rev-vdW-DF2//r2SCAN+rVV10 predicts that MoOCl4 adsorbed on a full inhibitor layer of acetylacetone (enol) (bound by Hacac + OH* → C5H7O2* + H2O; 3.6 per nm²) on amorphous Al2O3 with 7.2 OH per nm² (1.11 nm² cell) (remark: not checked against measurements; one patch of a glass that a learned potential made; the adsorbed precursor is ionized, so this holds only at about one per cell; the slab has a lower form) has a molecular adsorption energy (negative if bound) of -0.78 eV.
r2SCAN ΔSCF on r2SCAN+rVV10 geometries predicts that a C atom (bonded to H and 2 C) of intact adsorbed acetylacetone (enol) on pristine (001) facet of m-HfO<sub>2</sub> (coverage 0.95 per nm²) (remark: its lab check passed, but had no case like this; the surface is metastable, as it has a lower form; at best metastable, as a reacted form is lower; a bond of the surface opens) has a core-level C 1s binding energy (from the vacuum level of the adsorbate-free surface, calibrated to one measured line) of 289.41 eV.
DD-PBE0 on HSE06 geometries gives the tin-hydrogen pair (Sn<sub>Si</sub>–H<sub>i</sub>) in silicon (charge 0, spin 1/2, about C3v symmetry, nucleus: Si with 4 Si at 2.35 to 2.36 Å, 6.02 Å from the atom with the most spin, mean of 3 alike) (remark: this charge is never the stable one; sensitive to the k-mesh; rough, as it's sensitive to the k-mesh; the isotropic part lacks core polarization) an isotropic ²⁹Si hyperfine coupling a of -5.97 MHz and an axial ²⁹Si hyperfine coupling b (A∥ = a + 2b) of -1.56 MHz.
PBE0-D3(BJ) on r2SCAN+rVV10 geometries gives the reaction B-O + HF → B-F + H-O of one molecule with one B-O bond in borosilicate glass with an atomic ratio B:Si = 4:15 (modeled as Si<sub>30</sub>B<sub>8</sub>O<sub>72</sub>) (at one 1.36 Å bond picked as typical, with the attacked B bonded to 3 O, and the leaving O to 1 B and 1 Si at an angle of 125° to the bond) (remark: the same calculation in r2SCAN+rVV10 missed its lab check on reaction energies; the glass is a bond-switching model; the attacked bond doesn't fully break) a reaction energy (from the free gas and the empty glass, negative if favourable) of -0.38 eV.
DD-RSH-CAM predicts that an interstitial arsenic atom (As<sub>i</sub>) in cassiterite (tin dioxide) has a distance from the As atom to its nearest neighbour, O (charge +5) of 1.76 Å and a distance from the As atom to its nearest neighbour, O (charge +3) of 1.72 Å.
optB88-vdW//rev-vdW-DF2 predicts that C<sub>2</sub>H<sub>4</sub>* on Ir(111) (1.03 nm² cell) (remark: at best metastable in rev-vdW-DF2; a forced packing, past saturation) has a mean adsorption energy per adsorbate (negative if bound) (8.7 per nm²) of 0.60 eV.
B3LYP-D4/C-PCM with no outer waters gives [CoF<sub>2</sub>(H<sub>2</sub>O)<sub>4</sub>](aq) (octahedral, quartet) a highest harmonic wavenumber of 3834 cm-1.
transition-state theory on RPBE with r2SCAN+rVV10's prefactor gives a single Rh adatom on Mo(110) (remark: the same calculation in r2SCAN+rVV10 missed its lab check on barriers) a rate per path of hopping in the easiest direction (25 °C) of 130 s⁻¹, a rate per path of hopping in the easiest direction (100 °C) of 14000 s⁻¹, a rate per path of hopping in the easiest direction (250 °C) of 2.9e+06 s⁻¹ and a rate per path of hopping in the easiest direction (400 °C) of 5.6e+07 s⁻¹.
LAK on r2SCAN geometries gives an In atom (bonded to 6 O; 4.00 Å from the defect) at an O vacancy holding two H (charge +2; as one H on metal and a hydroxyl; the missing O was bonded to 3 In and 1 Zn; nearest metals Zn at 1.9 Å, In at 2.0 Å, In at 2.3 Å, In at 2.9 Å and Zn at 3.7 Å) in amorphous 1:1:2 indium-gallium-zinc oxide (remark: such values missed their lab check, which had only other elements; a learned potential made the glass) a quadrupole coupling C_Q of ¹¹⁵In of 190 MHz.
r2SCAN on r2SCAN+rVV10 geometries predicts that a surface Ru atom (bonded to O and 9 Ru, and to 2 C of the adsorbate; 0.9 Å below the adsorbate-free surface's top heavy atom) beside intact adsorbed RuCpEt(CO)2 on Ru(0001)-(2×2) with 0.25 ML of O in hcp sites (coverage 0.99 per nm²) (remark: at best metastable, as a reacted form is lower) has a Bader charge of Ru (ground state) of 0.37 e and a Bader charge of Ru (with the core hole, counting its charge) of 0.04 e.
transition-state theory on optB88-vdW//r2SCAN+rVV10 predicts that the reaction CF3COOH → C2HO2F3(CH3)* (in which the surface's Si-C bond parts, with what it took from the surface in brackets) on methylated amorphous SiO<sub>2</sub> as a model for SiOCH, with 2.8 Si–CH<sub>3</sub> nm⁻² and 1.4 OH nm⁻² (1.45 nm² cell, gas at 10 Pa) (remark: r2SCAN+rVV10 missed its lab check on sticking probabilities; one patch of a glass that a learned potential made; the slab may have a lower form; with estimated vibrations) has a log10 of the net rate per site in s⁻¹, ignoring competing reactions (150 °C) of -24.8, a log10 of the net rate per site in s⁻¹, ignoring competing reactions (250 °C) of -20.3, a log10 of the net rate per site in s⁻¹, ignoring competing reactions (350 °C) of -17.2 and a log10 of the net rate per site in s⁻¹, ignoring competing reactions (450 °C) of -15.0.
PBE0-D3(BJ)/SMD//B3LYP-D4 with no outer waters gives the reaction [MgF(OH)(H<sub>2</sub>O)<sub>4</sub>] (distorted octahedral, S = 0) → [MgF(OH)(H<sub>2</sub>O)<sub>3</sub>] (trigonal bipyramidal, S = 0) in water (balanced by liquid water) (remark: not checked against measurements) a standard Gibbs energy change at 25 °C of -7.7 kJ/mol.
PBE0-D3(BJ)//ωB97X-D3(BJ) predicts that the gas-phase ion-pair formation e⁻ + MgCpH → MgCp⁺ + H⁻ + e⁻ (remark: not checked against measurements) has a thermochemical threshold energy at 0 K of 8.89 eV.
DFT (r2SCAN) predicts that N at the coincidence interface of Ru(0001) with N-terminated WC-type TaN(0001) (one solute atom per 1.01 nm², matched at 16:13 surface cells, rotated by 13.9°, TaN strained by 2.2% and 2.2%) (remark: this method missed its lab check; an idealized interface, with no sites tried inside the TaN; the fracture surfaces are metastable) has a Rice-Wang change in the work of separation per solute atom (negative if embrittling) (solute on the Ru fracture surface) of -2.31 eV and a change in the work of separation per area (solute on the Ru fracture surface) of -0.37 J/m².
binary-encounter-Bethe (BEB) theory on Hartree-Fock orbitals with an ωB97M-V threshold predicts that gaseous SOF4 (name: thionyl tetrafluoride) (remark: not checked against measurements) has a total electron-impact ionization cross section at 15 eV of 0.0686 Å², a total electron-impact ionization cross section at 20 eV of 0.472 Å², a total electron-impact ionization cross section at 30 eV of 2.36 Å², a total electron-impact ionization cross section at 50 eV of 4.95 Å², a total electron-impact ionization cross section at 70 eV of 6.20 Å² and a total electron-impact ionization cross section at 100 eV of 6.89 Å².
DFT (r2SCAN) gives polar orthorhombic ZrO<sub>2</sub> (No. 29) with La on 6.25% of cation sites, filling adjacent cation planes perpendicular to the b axis one after another, and compensating vacancies on 1.56% of O sites (stress-free, Zr30La2O63 cell) a mean static permittivity (at fixed strain) of 27.8, a static permittivity along the long axis a (at fixed strain) of 23.3, a static permittivity along b (at fixed strain) of 29.3 and a static permittivity along the polar axis c (at fixed strain) of 30.8.